Calculated properties

compound & space group & system & method & remark & result \\
\hline
CsCrTiF6 & C2 & - & r²SCAN+U shifted to the HSE06 gap & - & refractive index at 589 nm (at 9° from a) 1.53; refractive index at 589 nm (along b) 1.58; refractive index at 589 nm (nearly perpendicular to the ab plane) 1.59 \\
LaCu6Zn6 & Immm & - & r2SCAN & - & plasma frequency 4.28 eV; rms Fermi velocity 4.88 ×10⁵ m/s; resistivity times mean free path 14.2 ×10⁻¹⁶ Ω m²; lowest plasma frequency 4.02 eV; highest plasma frequency 4.67 eV; resistivity times mean free path along best axis 12.5 ×10⁻¹⁶ Ω m² \\
BaSrAuN & Cmcm, No. 63 & - & r²SCAN+rVV10 & - & bulk modulus 49 GPa \\
Pm2Be2GeO7 & P-421m & - & r2SCAN & 4f levels left out & theoretical band gap 5.22 eV \\
TiCoAl & Pnma & - & r2SCAN & - & colour CIELAB (L*) 81; colour CIELAB (a*) 2; colour CIELAB (b*) 2; colour CIELAB (C*) 3 \\
Sc2IrPd & P4/mmm & - & r2SCAN & - & mean Bader charge (Sc) 1.62 e; mean Bader charge (Ir) -1.90 e; mean Bader charge (Pd) -1.34 e \\
K$_2$Se$_2$S & Cmc2$_1$, No. 36 & - & r²SCAN+rVV10 & - & electron density of states mass 0.85 m_e; effective density of conduction states at 300 K 1.9e+19 per cm³; distance to the next conduction band 1.28 eV; hole mass 2.7 m_e; hole density of states mass 4.9 m_e; effective density of valence states at 300 K 2.7e+20 per cm³ \\
RaGdCuS3 & Cmcm & - & HSE06 & - & theoretical least direct gap 2.42 eV; theoretical band gap with spin-orbit coupling 2.20 eV \\
NaFeVSe$_3$ & P2$_1$/m, No. 11 & - & r2SCAN & - & plasma frequency 1.19 eV; rms Fermi velocity 2.76 ×10⁵ m/s; resistivity times mean free path 107 ×10⁻¹⁶ Ω m²; lowest plasma frequency 0.26 eV; highest plasma frequency 1.99 eV; resistivity times mean free path along best axis 40.7 ×10⁻¹⁶ Ω m² \\
Pb$_2$PaMoO$_6$ & C2/m, No. 12 & - & r²SCAN+U shifted to the HSE06 gap & - & refractive index at long wavelengths 2.51; electronic permittivity 6.31; refractive index at 589 nm 2.77; birefringence at long wavelengths 0.075; birefringence at 589 nm 0.175; onset of direct absorption at 1 per μm 2.05 eV \\
ScTaRu$_2$ & Pmma, No. 51 & - & r2SCAN & - & absorption of a small sphere in water (400 to 700 nm) 9.0 μm²/μm³; absorption of a small sphere in water (700 to 1350 nm) 3.7 μm²/μm³ \\
La$_2$Ir$_4$InAs$_3$ & P-4m2, No. 115 & - & r2SCAN & - & states at the Fermi level per eV per atom of its element (As 4p) 0.28 \\
Sc$_2$PdGe & P2$_1$/m, No. 11 & - & r2SCAN & - & states at the Fermi level per eV per atom of its element (Sc 3d) 0.24; states at the Fermi level per eV per atom of its element (Pd 4d) 0.038; states at the Fermi level per eV per atom of its element (Ge 4s) 0.005; states at the Fermi level per eV per atom of its element (Ge 4p) 0.060 \\
Sr$_3$CoNbO$_7$ & Cm, No. 8 & - & r²SCAN+U & - & mean Bader charge (Sr) 1.61 e; mean Bader charge (Co) 1.67 e; mean Bader charge (Nb) 2.86 e; mean Bader charge (O) -1.34 e \\
Ca5GaGe2 & I4/mcm & - & r2SCAN & - & formation energy -0.62 eV/atom \\
PdTe & R-3m, No. 166 & - & r²SCAN+rVV10 & - & absorption of a small sphere in water (400 to 700 nm) 32 μm²/μm³; absorption of a small sphere in water (700 to 1350 nm) 3.3 μm²/μm³ \\
Pd8Cu2Bi & C2/m & - & r2SCAN & - & volume 15.1 Å³/atom \\
Mg$_3$Pd & Cmcm, No. 63 & - & r2SCAN & - & width of hyperbolic range 0.00 eV; mean interband ε2 from 800 to 2500 nm 37 \\
Co6NiPd & C2/m & - & r2SCAN & - & magnetic moment 1.54 μB/atom \\
Y$_2$IrSe & R-3m, No. 166 & - & r2SCAN & - & unscreened plasma energy of free electrons 4.00 eV; least unscreened plasma energy over polarisations 3.83 eV; lowest plasmon 12.98 eV; sunlight absorbed by an opaque piece 57 %; daylight through a 10 nm film 39 %; width of hyperbolic range 0.00 eV \\
Gd$_2$CoSi$_2$ & C2/m, No. 12 & 155Gd Mössbauer spectrum & r2SCAN & - & mean isomer shift against a source in SmPd3 0.39 mm/s \\
Ca$_3$C$_3$Se & P1, No. 1 & - & r2SCAN & - & energy above hull 104 meV/atom; cohesive energy 5.28 eV/atom; density 3.07 g/cm³ \\
TiNiIr$_2$ & P4/mmm, No. 123 & - & r2SCAN & - & absorption of a small sphere in water (400 to 700 nm) 6.2 μm²/μm³; absorption of a small sphere in water (700 to 1350 nm) 3.0 μm²/μm³ \\
Ga$_6$Al & P4/nbm, No. 125 & - & r2SCAN & - & interband ε2 (0.5 eV) 191; interband ε2 (0.75 eV) 110; interband ε2 (1 eV) 85; interband ε2 (1.25 eV) 80; interband ε2 (1.5 eV) 69; interband ε2 (2 eV) 33 \\
Sc$_3$PdGa$_3$Si$_2$ & P-62m, No. 189 & - & r2SCAN & - & volume 16.9 Å³/atom \\
Nb$_3$IrPt$_2$ & P4/mmm, No. 123 & - & r2SCAN & - & width of hyperbolic range 0.00 eV; mean interband ε2 from 800 to 2500 nm 37 \\
KTlBeBr$_4$ & P2$_1$/m, No. 11 & - & r²SCAN+rVV10 & - & field gradient Vzz (K) -1.19 ×10²¹ V/m²; field gradient's asymmetry (K) 0.64; quadrupole coupling size (K) 1.74 MHz; highest NQR line (K) 0.926 MHz; field gradient Vzz (Tl) 1.93 ×10²¹ V/m²; field gradient's asymmetry (Tl) 0.26 \\
Cs2LiNiF6 & C2/m & - & r²SCAN+U & - & energy above hull 12 meV/atom; density 4.45 g/cm³ \\
C$_{10}$H$_{10}$CoI & Cmcm, No. 63 & - & r²SCAN+rVV10 & - & mean Bader basin volume (Co) 9.9 Å³; mean Bader basin volume (C) 10.8 Å³; mean Bader basin volume (H) 6.3 Å³; mean Bader basin volume (I) 55.5 Å³ \\
Mg$_4$Ag$_2$In$_5$ & P2/m, No. 10 & - & r2SCAN & - & field gradient Vzz (Ag) 5.19 ×10²¹ V/m²; field gradient's asymmetry (Ag) 0.58 \\
Ni$_5$GaSe$_8$ & F-43m, No. 216 & - & HSE06 & - & theoretical band gap 0.00 eV \\
C$_{14}$H$_{14}$Mn$_2$N$_2$O$_{16}$P$_2$ & P-1, No. 2 & - & r²SCAN+rVV10 shifted to the HSE06 gap & - & refractive index at long wavelengths 1.69; electronic permittivity 2.85; refractive index at 589 nm 1.72; birefringence at long wavelengths 0.282; birefringence at 589 nm 0.295; onset of direct absorption at 1 per μm 4.20 eV \\